formula; space group; theory; result
FeNi2Pd5; Pbam; r2SCAN meta-GGA; formation energy from the elements -0.07 eV atom⁻¹
CuInCr4Se8; F-43m; r2SCAN meta-GGA; "Pugh's ratio B/G 2.25; longitudinal sound velocity vL 4.62 km/s; transverse acoustic velocity 2.44 km/s; Debye-averaged speed of sound 2.73 km/s; θD 292 K; minimum phonon thermal conductivity 0.68 W/(m·K)"